Within HSE06 on r²SCAN geometries, an O atom (bonded to 1 In, 1 Ga and 2 Zn; 3.87 Å from the defect) at interstitial H (charge -1; as H on metal; nearest metals Ga at 1.7 Å, Ga at 2.0 Å, Zn at 2.9 Å, Ga at 2.9 Å and Ga at 3.4 Å) in amorphous InGaZnO4 of low density (5.53 g/cm³) (remark: such values missed their lab check; a learned potential made the glass; usually not the lowest form at this charge; includes a lasting rearrangement of the glass) is found to have a ¹⁷O NMR quadrupolar coupling parameter C_Q of -1.78 MHz.